Simulation summary

compound, system, theory, remark, result
InGaZnO4 quenched into the amorphous state at 3 K ps⁻¹, H that isn't a hydroxyl's at an O vacancy holding one H (charge 0; with one electron trapped on metals), HSE06 on r²SCAN geometries, not checked against measurements; a learned potential made the glass; such forms are almost never the stable ones; most sites may ionize in a larger cell, isotropic ¹H hyperfine coupling (mean over 6 sites) 97 MHz; isotropic ¹H hyperfine coupling (lowest of 6 sites) 5 MHz; isotropic ¹H hyperfine coupling (highest of 6 sites) 184 MHz; scatter (1σ) of the isotropic ¹H hyperfine coupling (over 6 sites) 62 MHz
amorphous Ga-Zn oxide (Ga:Zn = 5:1), "H atom (neighbours Ga at 1.57 Å (which has 3 O); nearest O at 2.26 and 2.42 Å) at an O vacancy holding one H (charge 0; as H on metal; the missing O was bonded to 2 Ga and 1 Zn; nearest metals Ga at 1.7 Å, Ga at 1.8 Å, Zn at 2.4 Å, Ga at 2.9 Å and Ga at 3.1 Å)", LAK on r²SCAN geometries, not checked against measurements; a learned potential made the glass; this form is never the stable one in HSE06, isotropic ¹H hyperfine coupling 3.1 MHz; principal ¹H hyperfine value (smallest in size) 1.2 MHz; principal ¹H hyperfine value (middle in size) 1.7 MHz; principal ¹H hyperfine value (largest in size) 6.4 MHz